DFT results

Task: estimate the r²SCAN+U result for Mo3Cr8Li5O19 in P1.
Answer: magnetization M 0.00 Bohr magnetons per atom

Task: estimate the r²SCAN+D4 result for HgSi2H6 in P21/c.
Answer: volume 14.5 Å³ per atom

Q: What does DFT (r2SCAN) give for SrBaF4 in P-6?
A: The volume is 16.0 Å³ per atom.

Task: estimate the DFT (r2SCAN) result for Mn2CuF6 in P321.
Answer: ρ 4.33 g/cc and E_coh 4.25 eV atom⁻¹

Q: What does G0W0@r²SCAN give for (H3O)2LiAlF6 in P-3m1?
A: The calculated direct bandgap E_g,dir (G0W0 with SOC) is 12.41 eV and the calculated energy difference between the lowest direct and fundamental quasiparticle gaps (G₀W₀ including spin–orbit coupling) is 0.00 eV.

Q: What does r²SCAN+rVV10 give for Bi2AgK5 in R-3m?
A: The ρ is 3.93 g/cc, the decomposition energy (negative if stable) is 1 meV atom⁻¹ and the E_coh is 2.06 eV atom⁻¹.

Q: What does DFT (r2SCAN) give for alpha-silicon nitride in P31c?
A: The magnetization M is 0.00 Bohr magnetons per atom.

Q: What does r²SCAN+rVV10 give for FeSb2 (iron diantimonide) in Pnnm?
A: The ρ is 8.04 g/cc, the decomposition energy (negative if stable) is 58 meV atom⁻¹, the E_coh is 3.45 eV atom⁻¹ and the electronic density of states at the Fermi level N(E_F) is 0.38 per eV per atom.
As measured, it has a density of 8.27 g/cm³ (marcasite, from X-ray cell).

Task: estimate the DFT (r2SCAN) result for AlIr2Y6 in Immm.
Answer: magnetization M 0.00 Bohr magnetons per atom

Task: estimate the DFT (r2SCAN) result for Be2SrF6 in P2.
Answer: ρ 3.23 g/cc, decomposition energy (negative if stable) 55 meV atom⁻¹ and E_coh 5.36 eV atom⁻¹

Q: What does DFT (r2SCAN) give for NiAs-type CoS in P63/mmc?
A: The ρ is 5.75 g/cc, the decomposition energy (negative if stable) is 138 meV atom⁻¹, the E_coh is 4.21 eV atom⁻¹ and the electronic density of states at the Fermi level N(E_F) is 0.50 per eV per atom.
When CoS (P63/mmc) is measured, the density is 5.45 g/cm³ (sulfur-rich CoS1+x, x = 0.04-0.13) and the cohesive energy is 805 kJ/mol (heats of formation).

Q: What does DFT-PBEsol give for zircon-type yttrium chromate(V)?
A: The ρ is 4.37 g/cc and the electronic density of states at the Fermi level N(E_F) is 0.77 per eV per atom.

Task: estimate the DFT-PBE result for BiMgCs4P in R3m.
Answer: enthalpy of formation -0.35 eV atom⁻¹

Task: estimate the a study of an altermagnet's splitting in HSE06 (with r²SCAN+U's k-mesh correction) result for BaFe2O4 (barium monoferrite) in Ama2.
Answer: average altermagnetic splitting ⟨ΔE⟩ from HSE06 0.020 eV

Task: estimate the DFT (r2SCAN) result for CrCuSrF7 in C2/c.
Answer: enthalpy of formation -3.04 eV atom⁻¹

Task: estimate the DFT (r2SCAN) result for TcCsH8 in R3m.
Answer: volume 13.7 Å³ per atom